[vdW-DF-C09] C2H8N4O3 (P21/c, No. 14), P = 1 GPa (remark: doubtful): hole conductivity effective mass (directional harmonic mean) = 3.556 m_e
[SCAN] Mg2PbZnTe4 (Pm, No. 6): theoretical electronic band gap = 0.80 eV
[GW (G₀W₀@r2SCAN)] iodine(V) fluoride (Cmc21, No. 36), P = 3 GPa: theoretical electronic band gap = 8.13 eV
[TASK] akimotoite (magnesium metasilicate) (R-3, No. 148), under biaxial strain of -1.5% in the (11-20) plane: median of the energy distribution of optical transitions = 16.62 eV
[r²SCAN] PdAu6Sn (I4/mmm, No. 139): electronic density of states near the Fermi level (within about 0.2 eV) = 0.250 states/eV per atom
[r²SCAN] Ni2CuAl5 (P2, No. 3): ΔH_f = -0.29 eV atom⁻¹
[r²SCAN] Zr4VO3N2 (R-3m) (remark: doubtful: it includes the strain energy of another functional's geometry): ΔH_f = -2.27 eV atom⁻¹
[HSE] CsKAs3 (Fmmm, No. 69), at the lattice parameters of CsKSb3: theoretical electronic band gap = 0.92 eV
[GGA-PBEsol] Mn7Pb (Fm-3m, No. 225), at the lattice parameters of Mn7Ge (remark: doubtful): electronic density of states near the Fermi level (within about 0.2 eV) = 1.243 states/eV per atom, spin polarization near the Fermi level = 13.38 %, highest spin magnetic moment among all atomic sites = 1.637 Bohr magnetons
[SevenNet-l3i5 (machine-learned potential)] Ti3Ga5 (Pmmm, No. 47): Voigt–Reuss–Hill shear modulus = 30.89 GPa, Young's modulus (Voigt–Reuss–Hill average) = 84.28 GPa, ν (Hill average) = 0.364, longitudinal sound speed in the polycrystalline material = 4.739 km s⁻¹, transverse sound velocity v_t of the polycrystalline aggregate = 2.190 km s⁻¹, Debye temperature (elastic) = 292.3 K
[SevenNet-l3i5 (machine-learned potential)] CrMoCN (P3m1, No. 156), under biaxial strain of +1% in the (0001) plane: volume = 9.8 Å^3/atom
[GAM] strontium aluminum niobate (P4/mmm, No. 123), P4/mmm configuration, 67% heteroatomic pairs: total energy with respect to the Fm-3m-ordered phase = 38.66 meV per atom